Computed values

| compound | symmetry | method | result |
|---|---|---|---|
| triclinic Fe3TiSb2P6O24 | P1 | r²SCAN+U | Sb 5p electron count per atom (filled states) 1.3; occupied Sb 5p band center relative to the valence band maximum -6.31 eV; P 3p electron count per atom (filled states) 1.0; occupied P 3p band center relative to the valence band maximum -7.19 eV; O 2p electron count per atom (filled states) 5.0; occupied O 2p band center relative to the valence band maximum -5.09 eV |
| triclinic C10H14N2O4 | P-1 | r²SCAN+rVV10 | C 2p electron count per atom (filled states) 2.6; occupied C 2p band center relative to the valence band maximum -5.75 eV; H 1s electron count per atom (filled states) 0.6; occupied H 1s band center relative to the valence band maximum -6.15 eV; O 2p electron count per atom (filled states) 4.7; occupied O 2p band center relative to the valence band maximum -3.79 eV |